Simulation summary

r2SCAN+D4 predicts that tetradymite-type Bi₂Te₂Se in R-3m, rhombohedral has a density ρ of 7.48 g/cm3 and a decomposition energy (negative if stable) of -12 meV atom⁻¹. As measured, it has a density of 7.5 g/cm³ (kawazulite).
r2SCAN meta-GGA predicts that NaMo₃S₃ in P6₃/m, hexagonal has a density ρ of 4.96 g/cm3, a decomposition energy (negative if stable) of 12 meV atom⁻¹, an atomisation energy per atom of 4.69 eV atom⁻¹ and a D(E_F) of 0.03 per eV per atom.
r2SCAN meta-GGA predicts that Li₂MgH₄ in Cmmm, orthorhombic has a density ρ of 0.99 g/cm3 and a decomposition energy (negative if stable) of 38 meV atom⁻¹.
GGA-PBE predicts that wurtzite MgS in P63mc has a density ρ of 2.03 g/cm3 and an atomisation energy per atom of 3.72 eV atom⁻¹. Experimentally, MgS (Fm-3m) has a density of 2.7 g/cm³ and a cohesive energy of 185 kcal/mol (six-coordinate structure).
r2SCAN meta-GGA predicts that Ca₂AuZnGe₂ in Pmc2₁, orthorhombic has a density ρ of 6.52 g/cm3, a decomposition energy (negative if stable) of 44 meV atom⁻¹, an atomisation energy per atom of 3.46 eV atom⁻¹ and a D(E_F) of 0.30 per eV per atom.
r2SCAN+U predicts that K2CrO3 in C2/c has a density ρ of 3.22 g/cm3.
r2SCAN+rVV10 gives VIBr2 in Cmcm a density ρ of 4.58 g/cm3, a decomposition energy (negative if stable) of 24 meV atom⁻¹ and an atomisation energy per atom of 3.32 eV atom⁻¹.
r2SCAN+rVV10 predicts that BaPb₂Cl₆ in P-62m, hexagonal has a density ρ of 5.32 g/cm3, a decomposition energy (negative if stable) of 33 meV atom⁻¹ and an atomisation energy per atom of 3.76 eV atom⁻¹.
r2SCAN meta-GGA gives Li₂RhF₆ (lithium hexafluororhodate(IV)) in P4₂/mnm, tetragonal a density ρ of 3.99 g/cm3, a decomposition energy (negative if stable) of -55 meV atom⁻¹ and an atomisation energy per atom of 3.97 eV atom⁻¹.
r2SCAN meta-GGA predicts that Nb₂Mn₄Si₅ in Ibam, orthorhombic has a density ρ of 6.22 g/cm3, a decomposition energy (negative if stable) of -26 meV atom⁻¹, an atomisation energy per atom of 4.97 eV atom⁻¹ and a D(E_F) of 0.41 per eV per atom.
r2SCAN meta-GGA gives Lu3TlN in Pm-3m a density ρ of 12.24 g/cm3, a decomposition energy (negative if stable) of -45 meV atom⁻¹, an atomisation energy per atom of 5.04 eV atom⁻¹ and a D(E_F) of 0.359 per eV per atom.
r2SCAN meta-GGA gives CmHf₂Ta₂C₅ in C2/m, monoclinic a density ρ of 13.58 g/cm3, a decomposition energy (negative if stable) of 53 meV atom⁻¹, an atomisation energy per atom of 7.79 eV atom⁻¹ and a D(E_F) of 0.18 per eV per atom.
r2SCAN meta-GGA gives elpasolite Rb₂NaBiF₆ a density ρ of 4.73 g/cm3 and an atomisation energy per atom of 3.85 eV atom⁻¹.
GGA-PBE predicts that Cs4TlIn2 in I4/m (no spin) has a density ρ of 3.75 g/cm3, an atomisation energy per atom of 1.41 eV atom⁻¹ and a D(E_F) of 0.78 per eV per atom.
r2SCAN+rVV10 predicts that TiVO4 in Cmc21 has a density ρ of 3.90 g/cm3 and an atomisation energy per atom of 6.53 eV atom⁻¹.
r2SCAN meta-GGA gives NbBeSi in P4/nmm a density ρ of 5.52 g/cm3, an atomisation energy per atom of 5.35 eV atom⁻¹ and a D(E_F) of 0.426 per eV per atom.